According to optB86b-vdW, S on the Se site (next to 1 Pt and 2 Ti) in PtSe2Te2Ti (space group Pm, No. 6) (sublattice concentration 1/8) has a density of states within about 0.4 eV of the Fermi energy of 0.340 states/eV per atom.

At the DFT (LDA) level, MnS2 (space group Pa-3) (remark: doubtful: the average over energy may be far from the value at the Fermi level itself, and can even change the other way) shows a density of states within about 0.4 eV of the Fermi energy of 0.697 states/eV per atom.